Formula  Space group  Case  observed  Functional  Remark  Result
Cs3RbLi2P2  Pm  uniaxially strained by +3% along [100]  -  r2SCAN+D3(BJ)-ATM  -  calculated band gap 1.4 eV
HfWO4  I41md  -  -  r²SCAN  -  density 9.953 g/cm³; mean distance to the nearest neighbour 1.994 Å; lattice constant a 6.834 Å; lattice constant c 6.092 Å; mean distance from the Hf site to its 6 nearest neighbours 2.115 Å
SrAuCuSi2  I-4m2  uniaxially strained by +0.8% along [001]  -  DFT-LDA  -  density of states within about 0.2 eV of the Fermi level 0.314 states/eV per atom
CdGa2S3Se  P1  -  -  r²SCAN  -  volume 24 Å³ per atom
Ca3MgO  Pm-3m  -  -  PET-OMAD-S (machine-learned potential)  -  volume 24 Å³ per atom
ScZrW4  F-43m  -  -  GGA-PBEsol  without LO-TO splitting  highest zone-center phonon 261 cm⁻¹
Ta2RhNiCu2Al2  P-4m2  -  -  HSE  -  volume 14 Å³ per atom
Ti3N4 (titanium(IV) nitride)  R-3m  -  Ti3N4 (phase not stated): optical gap = 0.93 eV  r2SCAN0  -  calculated band gap 1.5 eV